First-principles data

PET-OMat-S+D3(BJ) (machine-learned potential) gives Ca4P2ClI in R-3m a min. optical phonon freq. at Γ (imag. as negative) of 57.53 cm⁻¹.
HSE06 gives CuAgHgSiS<sub>4</sub> in I-4 a volume of 20.9 Å³ per atom.
rMS-RPBEl predicts that Fe<sub>8</sub>Al<sub>2</sub>Si (iron aluminum silicide) in C2/m (spin-polarized, FM) has a total magnetic moment per atom of 1.41 μB/atom.
MS2 gives Be2CuScTe4 in I-42m (on the lattice of Be2CuGaTe4) an orientationally averaged effective hole mass (harmonic average) of 0.740 m0.